rev-vdW-DF2 run on pristine (010) surface of β-Ga2O3, ordered monolayer of the phosphonic acid C10H6F17O3P (R-PO(OH)2 → RPO3H* + H*, R = 1H,1H,2H,2H-perfluorodecyl, H* on a surface anion), 2.91 molecules/nm², 2 per cell (remark: this kind of calculation missed its lab check; protons moved, so the layer isn't quite the equation's product; includes a rearrangement of the surface) finished: SAM thickness (uncoated surface's top atom to molecules' top atom, H atoms excluded) = 12.8 Å
rev-vdW-DF2 run on bare hexagonal La2O3(0001), ordered monolayer of the alcohol C10H5F17O (R-OH → RO* + H*, R = 1H,1H,2H,2H-perfluorodecyl, H* on a surface anion), 2.99 molecules per nm², 2 per cell (remark: this kind of calculation missed its lab check; includes a rearrangement of the surface) finished: SAM thickness (uncoated surface's top atom to molecules' top atom, H atoms excluded) = 11.7 Å